Calculated properties

Within rev-vdW-DF2, Co(CH3CH(CH3)NCHCNCH(CH3)CH3)/CoSi2(110) (Co/Si-terminated) is found to have a nearest surface Si distance from adsorbate Co of 2.29 angstrom, a minimum Co(ads)-Co(surf) bond distance of 2.56 angstrom, a nearest surface Si distance from adsorbate N of 1.79 angstrom, a nearest surface Si distance from adsorbate C of 1.98 angstrom, a nearest surface Co distance from adsorbate N of 1.95 angstrom and a r_max(C–C), adsorbate-internal bonds of 1.53 angstrom.
gaseous BCl2(NEt2) (name: dichloro(diethylamino)borane) was studied in CCSD(T)//ωB97X-D3(BJ) (remark: not checked against measurements; the ion is at best metastable; a dipole-bound anion wouldn't show in this basis), where its adiabatic electron affinity EA_ad equals -0.69 eV.
The band of the antisymmetric Mo-F stretch of F bonded to Mo (the higher in wavenumber of 2 such; one mode per cell) at the reacting site after the step MoF6 → MoF5* + F* on bare Ir(111) surface (cell covering 1.0 square nanometres) was studied in r²SCAN+rVV10 (remark: the product may have lower forms), where its average length of the stretching bonds equals 1.839 angstrom and its Cartesian IFC between the bonded atoms in the bond direction equals 24.9 eV/Å².
the reaction Rh(CH2CHCHCH2)(Cp)* → Rh(CH2CHCCH2)(Cp)* + H* on Rh(111) precovered with 5.7 NH per nm² (1.57 nm² of surface per periodic cell) was studied in optB88-vdW//rev-vdW-DF2 (remark: the same calculation in rev-vdW-DF2 missed its lab check on clean surfaces' barriers), where its apparent activation barrier, referenced to the gas-phase reactant equals 0.33 eV and its difference in gas-referenced transition-state energy between the covered and clean surfaces (covered − clean) equals 2.37 eV.
Within rev-vdW-DF2//r²SCAN+rVV10, the etch step (*N)2(*NH)SiF + HF(g) + HF(g) → (*N)2SiF2 + *NH2 + HF(g) (HF breaking the Si-N back bond (to *NH), with a second HF as the proton's relay) on a-Si3N4 with 4.3 NH2/nm² and 4.3 NH/nm² (Si center, neighbors before reaction F (1.61 Å), N (1.70 Å), N (1.78 Å) and N (1.82 Å), scission of the 1.70 Å bond, 1.16 nm² cell) (remark: r2SCAN+rVV10 missed its lab check on barriers; a higher saddle may lie on the way; a proton is already shared or passed in the adsorbed state; its edge-sharing tetrahedra may be unusually reactive; one patch of a glass that a learned potential made; one site of one small amorphous model; the path runs on past a lower adduct; the saddle covers only a later part of the step; the surface is metastable, as it has a lower form) is found to have an energy barrier from the adsorbed reactants to the transition state of 2.40 eV and a ΔE_overall (maximum of later-state minus earlier-state energy, incl. desorption) of 2.93 eV.
Vacancies created by randomly removing Si atoms in cobalt monosilicide (CoSi) [P213] (6.2 per 100 lattice sites, i.e. 12% of the Si sublattice, ferromagnetic initialization) was studied in r²SCAN on PBEsol geometries (remark: not fully relaxed; this functional tends to overestimate metals' moments), where its mean absolute local magnetic moment equals 0.33 μB and its highest absolute value of the atom-resolved magnetic moments m_i equals 1.54 μB.
Within r²SCAN+rVV10, one W adatom on the Au(111) surface biaxially compressed by 1.5% is found to have a ΔE_hcp-fcc of 0.047 eV.
an isolated slab with 6 metal-atom layers built from bulk P21/c ZrO2 in the (001) orientation (2×1 cell, bare, 1 Zn on Zr sites and 1 O vacancy per 54 Å² cell, dopants in the outermost cation layer) was studied in PBEsol on r²SCAN+rVV10 geometries (remark: the same calculation in r2SCAN+rVV10 missed its lab check; the doped film is only metastable with the dopants in the middle), where its segregation energy relative to the film centre, negative if favourable equals -1.630 eV per Zn.
Within r²SCAN on r²SCAN+rVV10 geometries, a surface Ti atom (bonded to 5 N, and to O of the adsorbate; 0.2 Å above the adsorbate-free surface's top heavy atom) beside intact adsorbed HCHO on clean (100)-oriented TiN surface (adsorbed at an areal density of 0.86/nm²) is found to have a ground-state partial charge on Ti from Bader analysis of 2.01 e and a Bader atomic charge q(Ti) in the core-hole final state, hole charge counted of 1.65 e.
Mn incorporated on the In sublattice in bixbyite indium oxide [Ia-3] (site In (C2), q = +2, 2 unpaired electrons, free-carrier scattering off, N_def = 1×10²⁰/cm³) was studied in PBEsol (partly with r²SCAN force constants) + T-matrix and Boltzmann transport (remark: the same calculation in r2SCAN missed its lab check on dopants that give free carriers; the defect's scattering is probably a little low; leaves out scattering by the defect's spin or reorientation), where its phonon heat conductivity at a temperature of 200 K equals 17.7 W/(m·K), its phonon heat conductivity at a temperature of 400 K equals 8.30 W/(m·K) and its phonon heat conductivity at a temperature of 600 K equals 5.68 W/(m·K).
Sn on Zn's site in zinc-blende ZnSe [F-43m] (net spin 0 μB at charge +2 and 1 μB at charge +1) was studied in DD-r²SCAN (remark: such values missed their lab check), where its E_rel (q = +2, from the q = +1 geometry) equals 0.53 eV, its Huang-Rhys parameter for charge state +2, from the relaxed geometry of charge state +1 equals 24, its effective harmonic phonon energy of the q = +2 potential energy curve in the +2/+1 configuration coordinate diagram equals 22 meV, its E_rel (q = +1, from the q = +2 geometry) equals 0.57 eV, its Huang-Rhys parameter for charge state +1, from the relaxed geometry of charge state +2 equals 27 and its effective harmonic phonon energy of the q = +1 potential energy curve in the +2/+1 configuration coordinate diagram equals 21 meV.
The complex formed by the O interstitial and a missing Al atom in Al8Mo3 [C2/m] (V_Al(4i) whose nearest neighbor is Mo at 2.55 Å, β = 101°) was studied in DFT-PBEsol (remark: not checked against measurements), where its defect formation energy relative to the lowest-energy O site at the Al-rich limit where a native defect becomes spontaneous equals 3.29 eV, its defect formation energy relative to the lowest-energy O site at the Mo-rich limit where a native defect becomes spontaneous equals 1.04 eV and its formation energy relative to the most stable O site, at the midpoint of the chemical potential range equals 1.62 eV.
Within DFT-HSE06, Fe on Ga's site next to Li on Ga's site in beta-Ga2O3 [C2/m] (charge -2, spin 5/2, on the Ga site with 6 O at a mean 2.00 Å and the Ga site with 6 O at a mean 2.00 Å, about C1 symmetry, nucleus: O with 2 Ga at 1.81 to 1.93 Å, 1 Fe at 2.01 Å and 1 Li at 2.28 Å, 2.01 Å from the atom with the most spin) is found to have a ¹⁷O hyperfine coupling (A_xx + A_yy + A_zz)/3 of -13.1 MHz, an anisotropic ¹⁷O hyperfine coupling constant b (A∥ = a + 2b) of -2.51 MHz, a ¹⁷O quadrupole coupling constant of 4.39 MHz, a η_EFG of 0.82, a spin density integrated over the atom's Voronoi cell of 0.103 electrons and a l = 0 projected spin population in the atom's PAW sphere of 0.008 electrons.
Within r²SCAN+rVV10, MeOH adsorbed on α-cristobalite SiO2(101) with 4.9 NH2 per nm² (coverage 0.61 per nm², intact) (remark: the surface is metastable, as it has a lower form) is found to have a deformation energy of the substrate of 0.09 eV, an E_def(adsorbate) of 0.01 eV, an adsorbate-surface interaction energy relative to the deformed fragments of -0.71 eV, a change in nonlocal dispersion energy on adsorption of -0.16 eV, a ΔZPVE upon adsorption of 0.05 eV and a highest harmonic ν̃ of the adsorbate of 3451 1/cm.
one Ne atom on free-standing monolayer 1H-MoSe2 with one Se vacancy in the upper face (in its well within the opening) was studied in r²SCAN+rVV10 (remark: new bonds form within the sheet), where its mean in-plane displacement of the closest Mo atoms away from the guest (opening widening) equals 0.20 angstrom, its largest atomic shift in the 2D host lattice equals 1.60 angstrom and its net spin moment equals 0.00 μB.
Within r²SCAN on HSE06 geometries, the complex formed by a Ga-on-As antisite defect and Si incorporated on the As sublattice in zinc blende gallium arsenide (charge 0, spin 1/2, about C1 symmetry, nucleus: As with 4 Ga at 2.46 to 2.48 Å, 3.82 Å from the atom with the most spin) (remark: sensitive to the k-mesh) is found to have a ⁷⁵As nuclear quadrupole coupling constant of 24.9 MHz and a spin density integrated over the atom's Voronoi cell of 0.036 electrons.
The band of the Si-H stretch of SiH bonded to three Si (one mode per cell) at the reacting site before the step Cl* + H* → HCl(g) (at the two atoms of one dimer (Si-Cl and Si-H)) on otherwise clean Si0.75Ge0.25(001)-2×1 (cell covering 2.4 square nanometres) was studied in r²SCAN+rVV10 (remark: not checked against measurements), where its surface-normal component of the infrared intensity per cell equals 12 km/mol.
Within r²SCAN+rVV10, the band of the C-H stretch of CH3 bonded to N (the 3rd highest in wavenumber of 4 such; 3 modes per cell) at the reacting site after the step Ti(NMe2)4 → Ti(NMe2)3* + NMe2* on bare Ru(0001) surface (cell covering 1.0 square nanometres) (remark: the product may have lower forms) is found to have an average length of the stretching bonds of 1.107 angstrom and a Cartesian IFC between the bonded atoms in the bond direction of 25.9 eV/Å².
Within r²SCAN+rVV10, the reaction O-H* + O-SnCl3* → (O)2SnCl2* + HCl (later ligand exchange; following O-H* + SnCl4 → O-SnCl3* + HCl; the grafted Sn is bonded to one O and one OH of the surface) on hydroxylated rutile-SnO2(110) carrying 4.7 terminal OH nm⁻² and 4.7 bridging OH nm⁻² (cell cross-section 1.29 nm² parallel to the surface) (remark: sensitive to the slab's thickness) is found to have a q_Bader of the reacting O atom at the TS of -1.25 e, a q_Bader of the reacting H atom at the TS of 0.48 e, a q_Bader of the reacting Sn atom at the TS of 2.27 e and a q_Bader of the reacting Cl atom at the TS of -0.51 e.
Within r²SCAN with semicore states, a Ga atom (bonded to 5 O at 1.84 to 1.99 Å) in amorphous multicomponent oxide with In, Ga and Zn cations in a mole ratio of 5:1:3 (undefected host, quenched structure no. 5) (remark: such values missed their lab check; a learned potential made the glass; the sign means little, as η is near 1) is found to have a ⁷¹Ga QCC (C_Q) of -11.7 MHz.
Within r²SCAN+rVV10, the etch step (*Si)2(*SiI)SiI + MeOH(g) → (*Si)2(*SiI)Si(OCH3) + HI(g) (MeOH replacing I) on Si(100)-(2×1), with one I on each dimer atom (1.18 nm² cell) (remark: includes the strain of a crowded layer; its k-points omit Γ, so the gap may be too wide) is found to have an E_HOMO (slab, before reaction, vs. vacuum) of -5.53 eV and a pre-reaction lowest unoccupied energy level of the slab with respect to vacuum of -4.13 eV.
Within r²SCAN+rVV10, the band of the antisymmetric Mo-Cl stretch of Cl bonded to Mo (2 modes per cell) at the reacting site before the step O-MoCl4* + H2O → O-MoCl3(OH)* + HCl (earlier: MoCl5 binds at O-H and loses Cl as HCl) on OH-terminated α-Al2O3(0001) with 15.3 bridging OH nm⁻² (cell covering 1.4 square nanometres) is found to have an average length of the stretching bonds of 2.329 angstrom and a Cartesian IFC between the bonded atoms in the bond direction of 10.0 eV/Å².
C at the W Σ3 (112) symmetric tilt GB with [1-10] tilt axis (bcc) (preferred interstitial site, areal solute density 1/0.74 nm⁻²) was studied in DFT-r2SCAN (remark: this method missed its lab check), where its segregation energy relative to an interstitial site in bulk W (negative = favorable segregation) equals -1.70 eV.
the reaction SiH2I2* → SiH2I* + I* on Si-terminated tetragonal MoSi2(112) precovered with 3.6 (Cp) per nm² (1.65 nm² of surface per periodic cell) was studied in r²SCAN+rVV10//rev-vdW-DF2 (remark: the same calculation in rev-vdW-DF2 missed its lab check on clean surfaces' barriers; the layer rearranges into a higher form than its reference, and a lower one may exist; the search may have missed a lower arrangement of the layer), where its intrinsic activation energy of the surface step, from the adsorbed reactant equals 1.05 eV, its E_TS − E(separately adsorbed products) equals 1.05 eV and its apparent activation barrier, referenced to the gas-phase reactant equals 0.62 eV.
Within transition-state theory with Eckart tunneling on PBE0-D3(BJ)//ωB97X-D3(BJ), the vapor-phase oxidative addition (OA) step Ru(CH2CHCH2)2 + NH3 → RuH(CH2CHCH2)2(NH2) (remark: the same calculation in ωB97M-V missed its lab check on rates; may be far slower at low pressure) is found to have a log₁₀ of the second-order rate constant (cm³ molecule⁻¹ s⁻¹) in the infinite-pressure limit at 100 °C of -16.0, a log₁₀ of the second-order rate constant (cm³ molecule⁻¹ s⁻¹) in the infinite-pressure limit at 200 °C of -15.6, a log₁₀ of the second-order rate constant (cm³ molecule⁻¹ s⁻¹) in the infinite-pressure limit at 300 °C of -15.3 and a log₁₀ of the second-order rate constant (cm³ molecule⁻¹ s⁻¹) in the infinite-pressure limit at 400 °C of -15.0.
the reactant complex of the gas-phase reaction Hf(CH3O)(MeCp)2(CH3) + cyclo[OSiH2OSiH2OSiH2] → Hf(OSiH2OSiH2OSiH2OCH3)(MeCp)2(CH3) (singlet; second reactant: a molecular model of a siloxane ring of three Si; surface modeled: silica) was studied in r²SCAN-D4//ωB97X-D3(BJ) (remark: not checked against measurements), where its relative enthalpy ΔH at 298 K (isolated reactants taken as zero) equals -14.3 kJ mol⁻¹.
The reaction Si-O + H2 → Si-H + H-O of one molecule with one Si-O bond in amorphous La2Si2O7 (at one 1.59 Å bond picked for a low transition state, with the attacked Si bonded to 4 O, and the leaving O to 1 Si and 2 La at angles of 94° and 114° to the bond) was studied in rev-vdW-DF2 on r²SCAN+rVV10 geometries (remark: the same calculation in r2SCAN+rVV10 missed its lab check on reaction energies; a learned potential made the glass; other bonds change too; the search is unsure in glasses with a metal; the attacked bond doesn't fully break), where its net reaction energy E_rxn (reference: molecule in vacuum and empty glass matrix, negative values favorable) equals 0.97 eV.
gaseous Cu2(C9H19N2O)2 (C9H19N2O has SMILES CCOC(=NC(C)C)[N-]C(C)C) (from the crystal with space group P21/c, 2 formula units per primitive cell) was studied in rev-vdW-DF2, where its lowest normal-mode frequency (harmonic) equals 10 1/cm.
a regular Si-Si bond with 2 added F atoms near the SiO2/Si0.75Ge0.25(001) interface, Si0.75Ge0.25 strained to Si (distance from interface 1 into the Si0.75Ge0.25: 1.6 Å) was studied in DFT-r2SCAN (remark: one site in one model; its depth differs with its charge; not checked against measurements), where its binding energy of 2 F relative to free atoms (positive = bound), in charge state 0 before and after equals 9.74 eV, its binding energy of 2 F atoms with respect to free atoms, positive for bound, Fermi level at the Si0.75Ge0.25 valence-band edge equals 9.74 eV, its binding energy w.r.t. 2 gas-phase F atoms (positive when bound), mid-gap Fermi level of Si0.75Ge0.25 equals 9.74 eV and its binding energy relative to 2 free F atoms (positive if bound), Fermi level at the CBM of Si0.75Ge0.25 equals 9.74 eV.
A surface O atom (bonded to 2 H and Zn; donating an H bond to F, donating an H bond to O; 0.6 Å above the adsorbate-free surface's top heavy atom) beside reacted ClF3 (split into ClF2 (on O and Zn) and F (on Zn)) on hydroxylated (0001) surface of wurtzite ZnO with 5.6 bridging OH groups per nm² (adsorbed at an areal density of 0.92/nm²) was studied in r²SCAN ΔSCF on r²SCAN+rVV10 geometries (remark: its lab check passed, but had no case like this; the slab has an unscreened polarization field; the slab's own field lowers the top's lines by roughly 0.2 eV against the substrate's; other products may be lower), where its O 1s binding energy (referenced to the vacuum level of the adsorbate-free surface, calibrated to one measured line) equals 536.33 eV, its O 1s binding energy shift relative to the substrate peak equals 3.05 eV and its initial-state contribution to the O 1s core-level shift relative to the substrate peak equals 1.13 eV.
Bi incorporated on the Ta sublattice in tantalum(V) nitride (Ta3N5) [Cmcm] (Wyckoff 4c, CN = 6 (N), d_avg = 2.08 Å, μ_i = μ_i(elemental phase)) was studied in r²SCAN with HSE06 band edges (remark: not checked against measurements), where its defect formation energy at mid-gap equals 7.55 eV and its lowest-formation-energy charge state at midgap equals 0.00 e.
Br(i) diffusion in tantalum (Ta) [Im-3m] (exposed to Br2 at 1 bar, extrapolated from infinite dilution, ignoring compound formation) was studied in PBEsol + harmonic transition-state theory on rescaled r²SCAN geometries and vibrations (remark: not checked against measurements), where its log₁₀ of the permeability Φ (atoms m⁻¹ s⁻¹) at 100 °C equals -44.5, its log₁₀ of the permeability Φ (atoms m⁻¹ s⁻¹) at 400 °C equals -17.0 and its log₁₀ of the permeability Φ (atoms m⁻¹ s⁻¹) at 800 °C equals -4.2.